Simulation summary

Q: What does r²SCAN give for the (100) surface plane of yttrium cobalt indium germanide (Y4Co2InGe4) (space group C2/m) (terminated by In over Ge and, on the other side, terminated by Ge over Y)?
A: The average surface energy is 1.20 J m-2 and the average tensile surface stress (τ_11 + τ_22)/2 is 0.4 N/m.

Task: estimate the r²SCAN result for the (001) surface plane of chromium sulfide (Cr5S8) (space group C2/m) (terminated by 2 S over 3 Cr and, on the other side, terminated by 2 S over 2 Cr).
Answer: average surface energy 0.85 J m-2 and average tensile surface stress (τ_11 + τ_22)/2 0.0 N/m

Task: estimate the r²SCAN result for the (001) surface plane of Ce3Ni2B2N3 (space group I4/mmm) (terminated by N over Ce and, on the other side, terminated by CeN over N).
Answer: average surface energy 0.97 J m-2 and average tensile surface stress (τ_11 + τ_22)/2 1.8 N/m

Q: What does r²SCAN give for the (10-10) surface plane of hafnium copper silicide (Hf3Cu4Si2) (space group P-62m) (terminated by Cu over Si and, on the other side, terminated by HfCu2 over Cu)?
A: The average surface energy is 2.28 J m-2 and the average tensile surface stress (τ_11 + τ_22)/2 is 1.7 N/m.

Task: estimate the r²SCAN result for the (10-11) surface of Ta2AlC MAX phase (space group P63/mmc) (ending in C over Al and, on the other side, ending in Al over Ta).
Answer: average surface energy 2.60 J m-2 and average tensile surface stress (τ_11 + τ_22)/2 1.6 N/m

Task: estimate the r²SCAN result for the (0001) surface plane of 211 MAX phase Ti2AlC (terminated by Al over Ti and, on the other side, terminated by Ti over C).
Answer: average surface energy 2.16 J m-2 and average tensile surface stress (τ_11 + τ_22)/2 2.0 N/m

Q: What does r²SCAN give for the (110) surface plane of cobalt triphosphide (CoP3) (space group Im-3) (terminated by P over 2 P and, on the other side, terminated by 2 P over Co2P2)?
A: The average surface energy is 1.69 J m-2 and the average tensile surface stress (τ_11 + τ_22)/2 is -0.6 N/m.

Task: estimate the r²SCAN result for the (110) surface of Al4C2SeS (space group I-4) (ending in Al over CS and, on the other side, ending in Al over CSe).
Answer: average surface energy 1.52 J m-2, E − E_VBM of occupied surface states 0.58 eV and average tensile surface stress (τ_11 + τ_22)/2 0.0 N/m

Q: What does r²SCAN give for the (001) surface plane of Ta-Nb-Mn compound TaNb2Mn3 (space group P4/mmm) (terminated by Mn over Nb, Mn and Ta and, on the other side, terminated by Nb over Mn and Ta)?
A: The average surface energy is 3.57 J m-2 and the average tensile surface stress (τ_11 + τ_22)/2 is 2.6 N/m.

Q: What does r²SCAN give for the (111) surface plane of indium nitride (InN) (space group F-43m) (terminated by N over In and, on the other side, terminated by In over N)?
A: The average surface energy is 2.17 J m-2 and the average tensile surface stress (τ_11 + τ_22)/2 is -1.1 N/m.

Q: What does r²SCAN give for the (001) surface plane of hafnium zinc nitride (Hf3ZnN) (space group Cmcm) (terminated by Hf over N and, on the other side, terminated by HfZn over Hf)?
A: The average surface energy is 2.15 J m-2 and the average tensile surface stress (τ_11 + τ_22)/2 is 3.0 N/m.

Q: What does r²SCAN give for the (100) surface plane of scandium niobium silicide (Sc2Nb3Si4) (space group Pnma) (terminated by Si over 4 Sc and, on the other side, terminated by Nb3Si2 over Si)?
A: The average surface energy is 2.31 J m-2 and the average tensile surface stress (τ_11 + τ_22)/2 is 1.8 N/m.

Task: estimate the r2SCAN+rVV10 result for the (01-12) surface plane of Sb8Te3 (space group R-3m) (terminated by Sb over Te and Sb and, on the other side, terminated by Te over Sb).
Answer: average surface energy 0.51 J m-2 and average tensile surface stress (τ_11 + τ_22)/2 0.8 N/m

Task: estimate the r²SCAN result for the (111) surface plane of strontium platinum germanide (Sr2Pt2Ge) (space group Fdd2) (terminated by Sr over Ge and, on the other side, terminated by SrPt over Sr).
Answer: average surface energy 0.78 J m-2 and average tensile surface stress (τ_11 + τ_22)/2 1.5 N/m

Task: estimate the r²SCAN result for the (0001) surface plane of hafnium niobium gallium carbide (HfNbGaC) (space group P-3m1) (terminated by Ga over Nb and, on the other side, terminated by Hf over C).
Answer: average surface energy 2.35 J m-2 and average tensile surface stress (τ_11 + τ_22)/2 2.3 N/m

Q: What does r²SCAN give for the (110) surface plane of Ag-In compound Ag8In (space group I4/mmm) (terminated by Ag2In over 3 Ag and, on the other side, terminated by 3 Ag over 3 Ag)?
A: The average surface energy is 0.92 J m-2 and the average tensile surface stress (τ_11 + τ_22)/2 is 1.2 N/m.